rev-vdW-DF2 run on adsorbed Al(CH₃)₂Cl splitting into adsorbed Al(CH₃)Cl and adsorbed CH₃ on the Al-terminated (100) facet of RuAl, precovered with 1.9 PF₃ nm⁻², 1.07 nm² surface supercell (remark: this method missed its lab check on clean surfaces' barriers; the surface itself rearranges) finished: TS energy vs. gas-phase reactant = -1.23 eV, change in transition-state energy from the clean surface, with both energies relative to the gas = -0.33 eV